r²SCAN gives Li2CuP (space group P63/mmc) (face: (1 1 0)) a (110) surface energy (lowest-energy termination) of 0.89 J/m^2.